r²SCAN predicts that the GaNb₄S₈(112̄0) surface [R3m, #160] has a surface energy of 0.85 J/m².

DFT-LDA predicts that the Zr₅In₁₂Sn₃(0 0 1) surface [I4/m, #87] has a surface energy of 1.14 J/m².